[r2SCAN] ZnGa2GeN4 (space group Pmc21): shear modulus = 109 GPa, E = 274 GPa
[r2SCAN+U] Sr₃AgCu₂O₆ (space group Cmcm): shear modulus = 42 GPa, E = 111 GPa